Computed values

[LDA] (110) Sr₅CaZn₄ surface (P4/mmm), d_slab = 8.2 Å: workfunction = 1.8 eV